compound; space group; system; functional; energy relative to the C2/m order with 42% unlike pairs [meV/atom]
Mg3ZnO4; C2/m; C2/m order with 46% unlike pairs; PBEsol; -0.841